First-principles data

According to PBEsol on rescaled r2SCAN geometries, a free-standing [100] nanowire (d = 1.24 nm) of As1 Ta1 (I41md) (24 atoms per unit cell, composition Ta12As12, T = 300 K, transport along the wire axis) (remark: not checked against measurements; partly reconstructed from the ideal cut; its moments gain little, and may vanish with more k-points) has a ballistic electrical conductance for a chemical potential shift of -0.2 eV of 1.71 G₀, a ballistic electrical conductance for a chemical potential shift of -0.1 eV of 2.10 G₀, a ballistic electrical conductance for a chemical potential shift of +0.1 eV of 3.06 G₀ and a ballistic electrical conductance for a chemical potential shift of +0.2 eV of 4.43 G₀. At the PBEsol on rescaled r2SCAN geometries level, a free-standing [110] nanowire (d = 0.92 nm) of P1 Ta1 (I41md) (20 atoms per unit cell, composition Ta10P10, T = 300 K, transport along the wire axis) (remark: not checked against measurements) shows a ballistic electrical conductance for a chemical potential shift of -0.2 eV of 4.67 G₀, a ballistic electrical conductance for a chemical potential shift of -0.1 eV of 4.14 G₀, a ballistic electrical conductance for a chemical potential shift of +0.1 eV of 3.81 G₀ and a ballistic electrical conductance for a chemical potential shift of +0.2 eV of 3.35 G₀. At the RPBE on rescaled r2SCAN geometries level, a free-standing [110] nanowire (d = 1.52 nm) of Au (Fm-3m) (30 atoms/cell, 300 K, I ∥ wire axis) (remark: not checked against measurements) shows a G_ball of 21.5 G₀, an area-specific ballistic conductance G_bal/A of 0.893 ×10¹⁵ S/m², a ballistic conductance per area normalized to the bulk value of 1.02 and a bulk-normalized conductivity (CRTA, same τ as bulk) of 0.920. At the PBEsol + non-self-consistent spin-orbit coupling on rescaled r2SCAN geometries level, a free-standing 0.96 nm diameter [111] nanowire of IrAl (Pm-3m) (28 atoms per repeat, as Al14Ir14, 300 K, current along the wire) (remark: not checked against measurements; functionals differ widely on its moments; the k-mesh may miscount a channel) shows a G_ball of 2.85 G₀, an area-specific ballistic conductance G_bal/A of 0.305 ×10¹⁵ S/m², a ballistic conductance per area normalized to the bulk value of 0.983 and a bulk-normalized conductivity (CRTA, same τ as bulk) of 0.322. At the RPBE on rescaled r2SCAN geometries level, a free-standing [110] nanowire (d = 0.79 nm) of Mo (Im-3m) (14 atoms/cell, 300 K, I ∥ wire axis) (remark: not checked against measurements) shows a ballistic electrical conductance for a chemical potential shift of -0.2 eV of 7.17 G₀, a ballistic electrical conductance for a chemical potential shift of -0.1 eV of 5.62 G₀, a ballistic electrical conductance for a chemical potential shift of +0.1 eV of 7.61 G₀ and a ballistic electrical conductance for a chemical potential shift of +0.2 eV of 6.75 G₀. According to r2SCAN, a free-standing [111] nanowire (d = 1.27 nm) of Al1 Ni1 (Pm-3m) (54 atoms per unit cell, composition Al27Ni27, T = 300 K, transport along the wire axis) (remark: not checked against measurements) has a G_ball of 12.2 G₀, an area-specific ballistic conductance G_bal/A of 0.743 ×10¹⁵ S/m², a ballistic conductance per area normalized to the bulk value of 0.687 and a bulk-normalized conductivity (CRTA, same τ as bulk) of 0.469. At the PBEsol on rescaled r2SCAN geometries level, a free-standing [2-1-10] nanowire (d = 0.48 nm) of Nb1 Si2 (P6222) (6 atoms per unit cell, composition Nb2Si4, T = 300 K, transport along the wire axis) (remark: not checked against measurements; partly reconstructed from the ideal cut) shows a ballistic electrical conductance for a chemical potential shift of -0.2 eV of 0.996 G₀, a ballistic electrical conductance for a chemical potential shift of -0.1 eV of 0.865 G₀, a ballistic electrical conductance for a chemical potential shift of +0.1 eV of 1.78 G₀ and a ballistic electrical conductance for a chemical potential shift of +0.2 eV of 2.97 G₀. At the r2SCAN level, a free-standing 0.64 nm diameter [0001] nanowire of Os (P63/mmc) (10 atoms per repeat, 300 K, current along the wire) (remark: not checked against measurements; magnetic here, unlike the bulk, perhaps spuriously; functionals differ widely on its moments) shows a G_ball of 5.80 G₀, an area-specific ballistic conductance G_bal/A of 1.38 ×10¹⁵ S/m², a ballistic conductance per area normalized to the bulk value of 0.962, a bulk-normalized conductivity (CRTA, same τ as bulk) of 0.549 and a relative contribution of the higher-conductance spin channel to the ballistic conductance of 50 %. According to PBEsol, a free-standing [111] nanowire (d = 0.58 nm) of Pt (Fm-3m) (12 atoms/cell, 300 K, I ∥ wire axis) (remark: not checked against measurements; its moments gain little, and may vanish with more k-points) has a ballistic electrical conductance for a chemical potential shift of -0.2 eV of 5.31 G₀, a ballistic electrical conductance for a chemical potential shift of -0.1 eV of 5.37 G₀, a ballistic electrical conductance for a chemical potential shift of +0.1 eV of 4.53 G₀ and a ballistic electrical conductance for a chemical potential shift of +0.2 eV of 4.73 G₀. According to PBEsol on rescaled r2SCAN geometries, a free-standing [111] nanowire (d = 1.33 nm) of Al1 Ru1 (Pm-3m) (54 atoms per unit cell, composition Al27Ru27, T = 300 K, transport along the wire axis) (remark: not checked against measurements; functionals differ widely on its moments; the k-mesh may miscount a channel) has a ballistic electrical conductance for a chemical potential shift of -0.2 eV of 10.1 G₀, a ballistic electrical conductance for a chemical potential shift of -0.1 eV of 10.5 G₀, a ballistic electrical conductance for a chemical potential shift of +0.1 eV of 11.2 G₀ and a ballistic electrical conductance for a chemical potential shift of +0.2 eV of 8.53 G₀. According to RPBE on rescaled r2SCAN geometries, a free-standing [100] nanowire (d = 1.84 nm) of Al1 Rh1 (Pm-3m) (60 atoms per unit cell, composition Al30Rh30, T = 300 K, transport along the wire axis) (remark: not checked against measurements) has a ballistic electrical conductance for a chemical potential shift of -0.2 eV of 19.5 G₀, a ballistic electrical conductance for a chemical potential shift of -0.1 eV of 17.0 G₀, a ballistic electrical conductance for a chemical potential shift of +0.1 eV of 17.8 G₀ and a ballistic electrical conductance for a chemical potential shift of +0.2 eV of 18.5 G₀. According to r2SCAN, a free-standing [110] nanowire (d = 1.35 nm) of Al2 Cu1 (I4/mcm) (84 atoms per unit cell, composition Al56Cu28, T = 300 K, transport along the wire axis) (remark: not checked against measurements; the k-mesh may miscount a channel) has a G_ball of 7.89 G₀, an area-specific ballistic conductance G_bal/A of 0.430 ×10¹⁵ S/m², a ballistic conductance per area normalized to the bulk value of 0.491 and a bulk-normalized conductivity (CRTA, same τ as bulk) of 0.207. At the r2SCAN on rescaled PBEsol geometries level, a free-standing [111] nanowire (d = 0.42 nm) of Al1 Co1 (Pm-3m) (6 atoms per unit cell, composition Al3Co3, T = 300 K, transport along the wire axis) (remark: not checked against measurements) shows a ballistic electrical conductance for a chemical potential shift of -0.2 eV of 3.00 G₀, a ballistic electrical conductance for a chemical potential shift of -0.1 eV of 3.48 G₀, a ballistic electrical conductance for a chemical potential shift of +0.1 eV of 3.50 G₀ and a ballistic electrical conductance for a chemical potential shift of +0.2 eV of 3.58 G₀. At the PBEsol on rescaled r2SCAN geometries level, a free-standing 0.95 nm diameter [110] nanowire of MoSi2 (I4/mmm) (24 atoms per repeat, as Mo8Si16, 300 K, current along the wire) (remark: not checked against measurements; partly reconstructed from the ideal cut; functionals differ widely on its moments; the k-mesh may miscount a channel) shows a G_ball of 3.90 G₀, an area-specific ballistic conductance G_bal/A of 0.429 ×10¹⁵ S/m², a ballistic conductance per area normalized to the bulk value of 3.52 and a bulk-normalized conductivity (CRTA, same τ as bulk) of 1.40. At the RPBE on rescaled r2SCAN geometries level, a free-standing [10-10] nanowire (d = 0.57 nm) of N1 Ta1 (P-6m2) (12 atoms per unit cell, composition Ta6N6, T = 300 K, transport along the wire axis) (remark: not checked against measurements; gapped, so only thermal carriers conduct and the value is very unsure; run without spin, though it may be magnetic) shows a G_ball of 0.0444 G₀, an area-specific ballistic conductance G_bal/A of 0.0133 ×10¹⁵ S/m², a ballistic conductance per area normalized to the bulk value of 0.322 and a bulk-normalized conductivity (CRTA, same τ as bulk) of 0.0834. At the PBEsol on rescaled r2SCAN geometries level, a free-standing [111] nanowire (d = 1.24 nm) of Nb (Im-3m) (19 atoms/cell, 300 K, I ∥ wire axis) (remark: not checked against measurements; functionals differ widely on its moments) shows a ballistic electrical conductance for a chemical potential shift of -0.2 eV of 16.9 G₀, a ballistic electrical conductance for a chemical potential shift of -0.1 eV of 16.5 G₀, a ballistic electrical conductance for a chemical potential shift of +0.1 eV of 15.4 G₀ and a ballistic electrical conductance for a chemical potential shift of +0.2 eV of 15.9 G₀. At the PBEsol on rescaled r2SCAN geometries level, a free-standing 1.06 nm diameter [111] nanowire of Rh (Fm-3m) (42 atoms per repeat, 300 K, current along the wire) (remark: not checked against measurements; functionals differ widely on its moments; the k-mesh may miscount a channel) shows a G_ball of 6.02 G₀, an area-specific ballistic conductance G_bal/A of 0.539 ×10¹⁵ S/m², a ballistic conductance per area normalized to the bulk value of 0.243, a bulk-normalized conductivity (CRTA, same τ as bulk) of 0.0441 and a relative contribution of the majority spin channel to the total ballistic conductance of 48 %. At the RPBE on rescaled r2SCAN geometries level, a free-standing [100] nanowire (d = 0.75 nm) of Si2 Ti1 (Fddd) (a < b < c setting, 15 atoms per wire unit cell, composition Ti5Si10, T = 300 K, transport along the wire axis) (remark: not checked against measurements; partly reconstructed from the ideal cut) shows a ballistic electrical conductance for a chemical potential shift of -0.2 eV of 2.34 G₀, a ballistic electrical conductance for a chemical potential shift of -0.1 eV of 2.70 G₀, a ballistic electrical conductance for a chemical potential shift of +0.1 eV of 1.29 G₀ and a ballistic electrical conductance for a chemical potential shift of +0.2 eV of 1.39 G₀. According to RPBE on rescaled r2SCAN geometries, a free-standing 0.45 nm diameter [100] nanowire of PtSi (Pnma) (6 atoms per repeat, as Pt3Si3, 300 K, current along the wire) (remark: not checked against measurements; partly reconstructed from the ideal cut; gapped, so only thermal carriers conduct and the value is very unsure) has a G_ball of 0.0011 G₀, an area-specific ballistic conductance G_bal/A of 0.0005 ×10¹⁵ S/m², a ballistic conductance per area normalized to the bulk value of 0.0012 and a bulk-normalized conductivity (CRTA, same τ as bulk) of 0.0002.